Calculated properties

PBEsol on r2SCAN+rVV10 geometries predicts that a free-standing (112) slab of tetragonal (P42/nmc) HfO2 with 8 cation layers (indexed on a 3.6 × 3.6 × 5.2 Å cell, with 3 × (O replaced by 2 F) on each face per 36 Å² cell) (remark: not checked against measurements; the film left that phase as it relaxed, and what it became depends on the search) has a surface excess energy per unit area, averaged over the top and bottom surfaces and referenced to the crystal and free HF and H2O at 0 K of -1.103 J m⁻², an E_rel w.r.t. bulk monoclinic P21/c, HF(g) and H2O(g) at 0 K of -178.1 meV per cation, a reaction energy relative to the bare film per O replaced by 2 F, consuming HF and releasing H2O (negative if favorable) of -2.123 eV and an absolute vacuum-level difference between the two surfaces of 0.01 eV.

HSE gives an O vacancy with added F near the interface of amorphous Al2O3 on amorphous InGaZnO4 (2.5 Å into the amorphous InGaZnO4 from interface 2) (remark: one site in one model; a nearby site is lower; a lower state of another sort isn't counted; a lower structure may be missing; not checked against measurements) a detachment energy of fluorine as a free atom when the Fermi level lies at the valence band edge of amorphous InGaZnO4 of 2.65 eV and a binding energy of F relative to a free F atom (positive if bound), Fermi level at midgap of amorphous InGaZnO4 of 3.96 eV.

LC-ωPBE-D3(BJ)/SMD//B3LYP-D4 predicts that the aqueous reaction CH3C(O)OOH + H8Si4 (SMILES [SiH2]1[SiH2][SiH2][SiH2]1) → CH3COOH + H8OSi4 (SMILES O1[SiH2][SiH2][SiH2][SiH2]1) (undissociated molecules at 1 mol/L in pure water, no explicit solvent) (remark: checked against only a few measurements) has a Gibbs free energy of reaction at 25 °C of -516.8 kJ mol⁻¹.

RPBE ΔSCF on r2SCAN+rVV10 geometries gives a surface Mo atom (bonded to 10 Mo, and to C and O of the adsorbate; 0.1 Å above the adsorbate-free surface's top heavy atom; one of 6 alike) beside the adsorbed product of the step W(CO)6 → W(CO)5* + CO* on uncovered (110) face of molybdenum (coverage 0.89 per nm²) (remark: its lab check passed, but had no case like this; the product may have lower forms) an EB(Mo 3d5/2) (EF = 0, calibrated to one experimental line) of 227.81 eV and a Mo 3d5/2 binding energy shift relative to the substrate peak of -0.09 eV.

transition-state theory with Eckart tunneling on CCSD(T)//ωB97X-D3(BJ) gives the exchange reaction Ti(CH3)Cl3(g) + BH3(g) → TiHCl3(g) + BH2CH3(g) (remark: not checked against measurements; part of the path wasn't followed, so the barrier may be higher; overstated, as the saddle lies below the reactants; the pair may be trapped as a complex; its basis overbinds saddles with such heavy atoms, so the barrier is probably too low) a log₁₀[k∞(100 °C)/(cm³ molec⁻¹ s⁻¹)] of -14.1, a log₁₀[k∞(200 °C)/(cm³ molec⁻¹ s⁻¹)] of -13.7, a log₁₀[k∞(300 °C)/(cm³ molec⁻¹ s⁻¹)] of -13.5 and a log₁₀[k∞(400 °C)/(cm³ molec⁻¹ s⁻¹)] of -13.3.

ωB97X-D3(BJ) predicts that the gas-phase protolysis Co(CH2CHCH2)(CO)3 + HCOOH → Co(HCOO)(CO)3 + CH3CHCH2 has an interatomic distance R(Co-O) of the newly created bond in the first product of 2.07 angstrom, a MBO of the newly formed Co–O bond in product 1 of 0.77, a Hirshfeld charge of Co in the first product of 0.12 e, a H-C distance (new bond, second product) of 1.10 angstrom and a MBO(H–C) for the new bond in the second product of 0.96.

LAK on r2SCAN geometries gives an In atom (neighbours O at 2.04, 2.11, 2.16 and 2.51 Å; nearest metal Zn at 3.05 Å; 1.94 Å from the defect) with the most spin in its sphere at an O vacancy holding one H (charge 0; as H on metal; the missing O was bonded to 2 In and 1 Zn; nearest metals In at 1.8 Å, In at 1.9 Å, Zn at 2.2 Å, Zn at 2.5 Å and In at 3.5 Å) in amorphous InGaZnO4 of low density (5.24 g/cm³) (remark: a learned potential made the glass; this form is never the stable one in HSE06) a site-projected s spin magnetisation (PAW sphere) of 0.090 electrons, a spin-up minus spin-down p occupancy of the atom's PAW sphere of 0.070 electrons and a d component of the site-projected spin magnetisation (PAW sphere) of 0.008 electrons.

DD-PBE0 on r2SCAN+rVV10 geometries predicts that perovskite-type CaTiO3 co-doped on the Ti sublattice with 1 Y and 1 Ta per 8 formula units (lowest arrangement found, stress-free, space group P1) (remark: not checked against measurements) has a calculated Eg of 4.11 eV.

transition-state theory on optB88-vdW//r2SCAN+rVV10 predicts that bis(ethylcyclopentadienyl)ruthenium adsorbed on a full inhibitor layer of hexafluoroacetylacetone (enol) (bound by Hhfac + NH2* → C5HO2F6* + NH3; 1.7 per nm²), less one molecule per cell, on amorphous Si3N4 surface with 4.3 NH2 nm⁻² and 4.3 NH nm⁻² (1.16 nm² cell) (remark: not checked against measurements; one patch of a glass that a learned potential made; the slab has a lower form; with estimated vibrations) has an Arrhenius desorption activation energy of the intact molecule at 250 °C of 1.38 eV, a base-10 logarithm of the rate constant for desorption of the intact molecule in s⁻¹ at 150 °C of 1.8, a base-10 logarithm of the rate constant for desorption of the intact molecule in s⁻¹ at 250 °C of 5.0 and a base-10 logarithm of the rate constant for desorption of the intact molecule in s⁻¹ at 350 °C of 7.1.

LC-ωPBE-D3(BJ)/SMD//B3LYP-D4 gives the aqueous cleavage of the Si-O bond of Si(OH)3-OSi(OH)3 (a cluster model of SiO2) by F⁻ (no further explicit waters, etchant at 1 mol/L, associative path) (remark: this method missed its lab check; with so few waters the separated reactants lie too high, so the etchant seems too reactive) a Gibbs free energy barrier at 25 °C (largest rise from the reactants or any preceding minimum) of 48.8 kJ mol⁻¹ and a log10 of the Eyring rate constant per bond (s⁻¹) at 25 °C and 1 M etchant of 4.2.

harmonic transition-state theory on RPBE//rev-vdW-DF2 predicts that the H-elimination step cyclo[CH2CH2CHCHCH2CHCHCH]* → cyclo[CCH2CH2CHCHCH2CHCH]* + H* on an Rh(211) slab has a 200 °C forward rate constant, log10(k/s⁻¹) of 9.3, a 300 °C forward rate constant, log10(k/s⁻¹) of 9.9, a 400 °C forward rate constant, log10(k/s⁻¹) of 10.3 and a log10 of the backward rate constant in site⁻¹ s⁻¹ at 300 °C and unit coverages of 6.9.

transition-state theory on r2SCAN-D4//PBE0-D3(BJ) predicts that the gas-phase reaction Zn(OiPr)2 + H2O → Zn(OH)(OiPr) + iPrOH (remark: not checked against measurements; the saddle lies below the separated products; the reactants first form a complex; the barrier from the reactants' complex may be much higher) has a log10 of the pseudo-first-order rate constant in s⁻¹ at 100 Pa of co-reactant and 200 °C of 4.9, a log10 of the pseudo-first-order rate constant in s⁻¹ at 100 Pa of co-reactant and 300 °C of 4.4 and a log10 of the pseudo-first-order rate constant in s⁻¹ at 100 Pa of co-reactant and 400 °C of 4.1.

r²SCAN predicts that F_O-H_i in theta-aluminum(III) oxide (charge 0, at a 3-fold site of O, C1 symmetry, local vibrational mode: the 3rd highest of 3, a bend or wag of H across its bonds to Al and Al) has a fractional contribution of the defect's hydrogen atom to the kinetic energy of the mode of 0.93.

PBE0-D3(BJ) predicts that the gas-phase reaction Ge(nPr)Cl3 → GeHCl3 + propene has a magnitude of the imaginary vibrational frequency at the first-order saddle point of 752 cm⁻¹, a breaking C-H bond length in the transition state of 1.850 angstrom, a breaking Ge-C bond length in the transition state of 2.040 angstrom and a forming Ge-H bond length in the transition state of 1.625 angstrom.

HSE06 + one-dimensional multiphonon theory predicts that S on O's site in monoclinic ZrO2 in P21/c (on the O site with 3 Zr neighbours at a mean 2.09 Å, net spin 0 μB at charge 0 and 1 μB at charge -1) (remark: from an extrapolated curve; near or past the s-wave limit, so it only shows fast capture; such values missed their lab check badly, and real capture can be far faster) has a σn(T = 300 K) for direct multiphonon capture of an electron at a defect of charge 0 of 7.3e-15 cm², a σn(T = 150 K) for direct multiphonon capture of an electron at a defect of charge 0 of 5.4e-15 cm², a σn(T = 450 K) for direct multiphonon capture of an electron at a defect of charge 0 of 9.5e-15 cm², an electron capture coefficient Cn at 300 K by direct multiphonon capture, initial charge state 0 of 4.9e-08 cm³/s and a local Arrhenius activation energy of the electron-capture cross-section σn at about 300 K, trap charge 0 before capture of 0.02 eV.

CCSD(T)//ωB97X-D3(BJ) gives the electron-induced ion-pair dissociation of gaseous CoCl2(NH3) into NH3⁺ and CoCl2⁻ (remark: not checked against measurements) a thermodynamic threshold energy at 0 K of 8.79 eV.

RPBE//rev-vdW-DF2 predicts that the reaction Ir(CH2CHCHCH2)(Cp)* → Ir(CH2CHCHCH2)* + (Cp)* on Ir(211) (remark: this method puts whole depositions too far uphill) has a ΔE of reaction with adsorbates at infinite separation of -2.14 eV.

rev-vdW-DF2 predicts that CH2NC(CH3)NC adsorbed on the Co/Si termination of CoSi(100) has a Bader charge on the adsorbate (net) of -0.88 e, a work function change upon adsorption at one adsorbate per 1.17 nm² of -0.73 eV and a wavenumber of the stiffest harmonic adsorbate mode of 3059 cm⁻¹.

transition-state theory on r2SCAN+rVV10 predicts that the reaction [C5H7O2]* + HfCp(NMe2)3 → NMe2* + [C5H7O2]Hf(C5H5)(NMe2)2* (HfCp(NMe2)3 = (cyclopentadienyl)tris(dimethylamido)hafnium) at a full inhibitor layer of acetylacetone (enol) (bound by Hacac → C5H7O2* + ½ H2; 2.7 per nm²) on bare Cu(111) (1.48 nm² cell, gas at 10 Pa) (remark: not checked against measurements; an unconfirmed saddle; with estimated vibrations) has a base-10 logarithm of the Arrhenius A factor for reaction from the adsorbed precursor state in s⁻¹ at 250 °C of 12.7 and a log10 k_fwd (k_fwd in s⁻¹, adsorbed reactant) at 250 °C of 0.1.

ωB97X-D3(BJ) gives gaseous Ru(NMe2)2 (name: bis(dimethylamido)ruthenium) a zero-point vibrational energy of 4.466 eV.

RPBE//rev-vdW-DF2 predicts that Co–ligand bond scission on Al/Co-terminated CoAl(110) (Co(cyclo[CCHCHCHCH])* → Co* + cyclo[CCHCHCHCH]*) (remark: the saddle has no imaginary mode on a rigid slab) has a forward barrier Ea,fwd, referenced to the adsorbed reactant of 0.83 eV.

r2SCAN ΔSCF on r2SCAN+rVV10 geometries gives an N atom (in C4H12N, which has no bond to the surface; bonded to 3 H and C; donating 2 H bonds to O) of reacted BuNH2 (turned into C4H12N (with H from the slab, with no bond to the surface)) on hydroxylated anatase TiO2(001), with 4.7 terminal OH per nm² (coverage 0.78 per nm²) (remark: not checked against measurements; the real surface's full reconstruction is left out; other products may be lower) a core-level N 1s binding-energy shift (relative to N bonded to 2 H and C in gaseous BuNH2) of 2.49 eV, an initial-state part of the N 1s shift (relative to N bonded to 2 H and C in gaseous BuNH2) of 3.93 eV and a final-state (screening) part of the N 1s shift (relative to N bonded to 2 H and C in gaseous BuNH2) of -1.44 eV.

HSE06 ΔSCF on r2SCAN geometries predicts that Si_Ge-F_i in diamond-cubic germanium in Fd-3m, no. 227 (at the measured lattice, charge +1, atom: Si with 1 F at 1.69 Å and 3 Ge at 2.38 Å, part of the defect) (remark: such values missed their lab check; one k-point can split like atoms by about 0.3 eV; the frozen core may make Si's shifts 10 to 20% too large) has a Si 2p core-level binding energy shift relative to substitutional Si on the Ge site in charge state 0 of 1.29 eV.

G₀W₀@r2SCAN + r2SCAN relaxation energies predicts that S_F in rutile magnesium difluoride (remark: a charge may not be stable; the host's gap may be too narrow; not converged with the cell's size; not checked against measurements) has a transition level ε(+/0) measured from the VBM of 4.65 eV.